Calculated properties

At the r²SCAN+rVV10 level, the reaction Si-H* + SiMe3(NMe2) → Si-NMe2* + SiHMe3 (SiMe3(NMe2) = (dimethylamino)trimethylsilane) on H-terminated Si0.5Ge0.5(100)-(2×1) (one H per dimer atom) (surface cell area 1.22 nm²) (remark: not checked against measurements; one random arrangement of the alloy) shows an energy of the adsorbed products relative to the separated reactants of -0.36 eV, an E(separated products) − E(separated reactants) of -0.09 eV and a desorption energy of the gaseous by-product of 0.27 eV. According to optB88-vdW//r²SCAN+rVV10, the reaction [C4H9S]* + HfCl4 → Cl* + [C4H9S]HfCl3 at a full inhibitor layer of butanethiol (bound by BuSH + OH* → C4H9S* + H2O; 3.0 per nm²), less one molecule per cell, on m-ZrO2(-111) hydroxylated with 4.5 bridging OH nm⁻² (surface cell area 1.33 nm²) (remark: not checked against measurements) has an E(separated products) − E(separated reactants) of 0.66 eV. According to r²SCAN+rVV10//rev-vdW-DF2, the reaction RhH(PF3)4* → Rh(PF3)4* + H* on Al/Rh-terminated RhAl(110) (remark: this method puts whole depositions too far uphill) has a surface reaction energy ΔE, each adsorbate in its own cell of -1.75 eV. According to rev-vdW-DF2, CH3C(CH2)CH3(a) → CH3C(CH2)CH2(a) + H(a) on the Ru(10-11) facet (remark: not checked against measurements) has a surface reaction energy ΔE, each adsorbate in its own cell of -0.63 eV. According to RPBE//r²SCAN+rVV10, the reaction MoCl3* → MoCl2* + Cl* (further dissociation; following MoCl5 → MoCl4* + Cl* and then MoCl4* → MoCl3* + Cl*; the grafted Mo is bonded to four Cu of the surface) on uncovered Cu(111) surface (0.88 nm² supercell) (remark: not checked against measurements) has a reaction energy of 0.37 eV and a ΔEr (product at best site found) of 0.23 eV. According to r²SCAN+rVV10, the ligand transfer F* + SiCl2(CH3)2 → Cl* + SiFCl(CH3)2, which hands Cl to a top La atom (originally bonded to 9 F) on LaF3(0001) (1.33 nm² cell) (remark: not checked against measurements; other bonds change too) has an energy of reaction between the separated reactants and the separated products of -0.57 eV, a reaction energy with products still adsorbed, relative to the separated reactants of -1.37 eV and a product desorption energy of 0.80 eV. According to optB88-vdW//rev-vdW-DF2, the reaction CCHCHCHCHCC* + O* → CCHCHCCHCC* + OH* on Mo(110) (remark: not checked against measurements) has a surface reaction energy ΔE, each adsorbate in its own cell of 0.84 eV. At the r²SCAN+rVV10//rev-vdW-DF2 level, the elementary step SiH2F* + * → SiH2* + F* on Mo5Si3(110) with Si termination (remark: not checked against measurements) shows a surface reaction energy ΔE, each adsorbate in its own cell of 0.63 eV. At the r²SCAN+rVV10//rev-vdW-DF2 level, the reaction HCl* → Cl* + H* on Al/Co-terminated CoAl(110) (remark: not checked against measurements; the slab's lower magnetic state isn't used) shows a surface reaction energy ΔE, each adsorbate in its own cell of -2.31 eV. According to optB88-vdW//rev-vdW-DF2, CH2CNHCH2(a) → CH2CNHCH(a) + H(a) on the Rh(111) facet (remark: not checked against measurements) has a surface reaction energy ΔE, each adsorbate in its own cell of 0.05 eV. At the r²SCAN+rVV10//rev-vdW-DF2 level, the reaction O2* → 2 O* on Ir(111) precovered with 2.9 PF3 per nm² (1.03 nm² cell) (remark: not checked against measurements) shows a surface reaction energy ΔE, each adsorbate in its own cell of -2.44 eV. At the r²SCAN+rVV10 level, the etch step *AlBr + *Br → AlBr2(g) (the Al is an adatom, and takes Br from the terrace) on RuAl(110) with 4.0 Br per nm² on its terrace (1.00 nm² cell) (remark: not checked against measurements; other bonds change too; r2SCAN+rVV10's magnetism here may be an artefact; the open-shell product is less sure) shows an energy of reaction with the products at infinite separation of 4.39 eV, a product desorption energy of 4.28 eV and an E_des (from the most stable adsorbed form found) of 3.94 eV. According to RPBE//r²SCAN+rVV10, the reaction SiMe3(NMe2) → SiMe3* + NMe2* (SiMe3(NMe2) = (dimethylamino)trimethylsilane) on clean TiN(100) surface (surface cell area 1.16 nm²) (remark: not checked against measurements) has an energy of the adsorbed products relative to the separated reactants of 1.78 eV. At the rev-vdW-DF2//r²SCAN+rVV10 level, the reaction O-H* + HfCp(NMe2)3 → O-Hf(C5H5)(NMe2)2* + HNMe2 (HfCp(NMe2)3 = (cyclopentadienyl)tris(dimethylamido)hafnium) at a full inhibitor layer of 1,2,4-triazole (bound by triazole + OH* → C2H2N3* + H2O; 3.4 per nm²), less one molecule per cell, on amorphous SiO2 with 4.1 OH per nm² (1.45 nm² cell) (remark: not checked against measurements; one patch of a glass that a learned potential made; the slab has a lower form) shows an energy of the adsorbed products relative to the separated reactants of -1.43 eV and an E(separated products) − E(separated reactants) of -0.65 eV. At the r²SCAN+rVV10//rev-vdW-DF2 level, SiCl3OCH(CH3)2* dissociation to SiCl2OCH(CH3)2* and Cl* on C54-phase TiSi2(131) with mixed Si/Ti termination (indexed with a < b < c) (remark: not checked against measurements) shows a surface reaction energy ΔE, each adsorbate in its own cell of -2.24 eV. At the r²SCAN+rVV10//rev-vdW-DF2 level, the elementary step CHOH* + * → COH* + H* on NiSi2(111) with Si termination (remark: not checked against measurements) shows a surface reaction energy ΔE, each adsorbate in its own cell of 0.72 eV.